compound	symmetry	system	theory	remark	result
the gas-phase reaction W(OtBu)5 → W(OH)(OtBu)4 + Me2C=CH2	-	-	r2SCAN-D4//ωB97M-V	not checked against measurements; the functionals disagree widely; the program warned about an electronic state	activation enthalpy at 298 K (one step) 108.9 kJ/mol
gas-phase dissociative ionization e⁻ + ZnEt2(NHMe2) → ZnEt2⁺ + HNMe2 + 2 e⁻	-	-	r2SCAN-D4//ωB97X-D3(BJ)	not checked against measurements	thermochemical threshold energy at 0 K 8.28 eV
gaseous C3F3	-	name: trifluoropropargyl radical	ωB97M-V//ωB97X-D3(BJ)	-	adiabatic ionization energy 8.01 eV; adiabatic electron affinity 2.15 eV
CaPtSn	Pnma	r2SCAN structure, axes b < a < c	LAK + Boltzmann transport with a constant relaxation time	the same calculation in r2SCAN missed its lab check on Hall coefficients for a constant mean free path; the mean Hall coefficient's sign depends on the scattering that is assumed	ordinary weak-field Hall coefficient at 295 K (negative if electron-like) (field along a) 4.32 ×10⁻¹⁰ m³/C; ordinary weak-field Hall coefficient at 295 K (negative if electron-like) (field along b) -2.86 ×10⁻¹⁰ m³/C; ordinary weak-field Hall coefficient at 295 K (negative if electron-like) (field along c) -0.289 ×10⁻¹⁰ m³/C; ordinary weak-field Hall coefficient at 295 K (negative if electron-like) (averaged over directions) 0.389 ×10⁻¹⁰ m³/C
zinc blende AlN co-doped with 16.7% Mg and 8.33% V on the cation sites	-	zero stress, one Al36Mg8V4N48 special quasirandom structure (SQS)	r2SCAN+rVV10	not checked against measurements	lattice constant a 4.427 Å
W5Si3	I4/mcm	W on Si's site paired with one Si vacancy	RPBE	the same calculation in r2SCAN missed its lab check on diffusion in compounds; a lower path may exist	migration barrier (in the basal plane) 4.89 eV; activation energy of diffusion, formation plus migration (in the basal plane, stoichiometric crystal at 300 °C) 5.80 eV; migration barrier (along c) 3.26 eV; activation energy of diffusion, formation plus migration (along c, stoichiometric crystal at 300 °C) 4.18 eV; migration barrier counted from the lowest metastable state on its path (along c) 2.38 eV
SiO2 layer on Si(001) (model no. 3)	-	Si dangling bond (backed by three Si, a centre of the Pb family) with added SH near the interface, z = 0.9 Å into Si, with z = 0 at interface 1	HISS	one site in one model; the site was built around H, so may be tight; a lower structure may be missing; not checked against measurements	binding energy (positive if bound) relative to a free SH radical (charge 0 before and after) 2.93 eV; binding energy (positive if bound) relative to a free SH radical (Fermi level at the VBM of Si) 2.86 eV; binding energy (positive if bound) relative to a free SH radical (Fermi level at mid-gap of Si) 2.93 eV; binding energy (positive if bound) relative to a free SH radical (Fermi level at the CBM of Si) 2.72 eV
substrate-free HfO2 film with a thickness of 7 cation layers, cut parallel to the (011) plane of the polar Pca21 crystal	-	polar along c, both faces bare	r2SCAN+rVV10	not checked against measurements; it may have no barrier to the lower form; only metastable	polar displacement in the film's middle as a share of the bulk's (along the bulk's direction) 69 %; polar displacement of the cations relative to the anions in the film's middle (in-plane magnitude) 0.210 Å; polar displacement of the cations relative to the anions in the film's middle (toward the positive face) 0.073 Å
wurtzite-structure GaN containing 4.17 at.% lithium and 4.17 at.% phosphorus relative to total cations	-	zero stress, one Ga44Li2P2N48 special quasirandom structure (SQS)	HSE06	the same calculation in r2SCAN+rVV10 missed its lab check	optical permittivity perpendicular to c 5.03; optical permittivity along c 5.16
orthorhombic nickel monosilicide	Pnma, no. 62	Mn_Si center	RPBE	not checked against measurements	formation energy relative to that of Mn's most stable site (extreme Ni-rich limit, where a native defect costs no energy) 0.00 eV; formation energy relative to that of Mn's most stable site (extreme Si-rich limit, where a native defect costs no energy) 3.29 eV; formation energy relative to that of Mn's most stable site (chemical potentials midway between their two extremes) 1.41 eV
pristine RuAl(110)	-	Hf atom (in Cl3Hf; bonded to 3 Cl, and to 2 Ru and Al of the surface) of reacted HfCl4 (split into Cl3Hf (on Al and Ru) and Cl (on Al and Ru)), 1.00 nm⁻² coverage	r2SCAN on r2SCAN+rVV10 geometries	other products may be lower	Bader charge of Hf (ground state) 2.00 e; Bader charge of Hf (with the core hole, counting its charge) 1.69 e; adsorbate's gain of Bader electrons with the core hole (which overstates the charge transfer) 1.10
reaction AlCpCl* → AlCl* + (Cp)* on Al/Ni-terminated NiAl(110)	-	-	rev-vdW-DF2	-	Al-C distance in the transition state (breaking bond) 3.23 Å; magnitude of the transition state's imaginary frequency (rigid slab) 87 cm-1; net Bader charge on the adsorbate in the transition state -0.12 e; zero-point correction to the forward barrier -0.05 eV
the gas-phase dissociative electron attachment e⁻ + W(C6H6)(CO)3 → W(CO)3⁻ + C6H6	-	-	PBE0-D3(BJ)//ωB97X-D3(BJ)	not checked against measurements	thermochemical threshold energy at 0 K 1.47 eV
surface reaction Si3H8* + F* → SiH3SiH2SiH2* + HF* on the Si-terminated (112) surface of tetragonal MoSi2	-	-	rev-vdW-DF2	-	Si-H distance in the transition state (breaking bond) 1.91 Å; H-F distance in the transition state (forming bond) 1.27 Å; magnitude of the transition state's imaginary frequency (rigid slab) 1134 cm-1; net Bader charge on the adsorbate in the transition state -0.53 e; zero-point correction to the forward barrier -0.11 eV
surface decomposition of Ru(CH2CCH2)* to Ru* + CH2CCH2* over Ru(0001)	-	-	rev-vdW-DF2	this method puts whole depositions too far uphill	reaction energy (each species adsorbed separately) -0.06 eV
(0001) facet of LaF3	-	ligand transfer F* + Sn(acac)2 → acac* + SnF(acac), which hands acac to a top La atom (originally bonded to 9 F), cell area 1.33 nm²	HSE06-D3(BJ)//r2SCAN+rVV10	not checked against measurements	adsorption energy before reaction (negative if bound) -1.62 eV; reaction energy (from the separated reactants to the adsorbed products, before desorption) -1.32 eV